Simulation summary

With r2SCAN, we obtain for LaCu4Al (space group Cmmm) a resistivity times mean free path along worst axis of 16.0 ×10⁻¹⁶ Ω m². Calculations on MgHfPd6 (space group P4/mmm) with r2SCAN yield a quadrupole coupling size (Hf) of 119 MHz and a highest NQR line (Hf) of 25.5 MHz. With r2SCAN, we obtain for La4NiCu3 (space group Pm) an interband ε2 (0.5 eV) of 49, an interband ε2 (0.75 eV) of 52, an interband ε2 (1 eV) of 50, an interband ε2 (1.25 eV) of 41, an interband ε2 (1.5 eV) of 31 and an interband ε2 (2 eV) of 17. Calculations on BaCa2V2O8 (space group R-3m) with HSE06 yield a calculated band gap of 5.10 eV.